| Formula | Space group | Case | Theory | Real part of the film's complex refractive index at 231 nm | k_film(231 nm) |
|---|---|---|---|---|---|
| Ba2NpO5 | C2/c, #15 | gap: HSE06, wavelength: 231, period: 93, width: 28, height: 140 | r2SCAN with the gap of HSE06, with independent particles | 2.58 | 0.32 |